- Ca3PdBr4 [P-3m1]: r2SCAN+rVV10 (remark: the crystal is unstable) energy required to release solid Br 2.47 eV per Br atom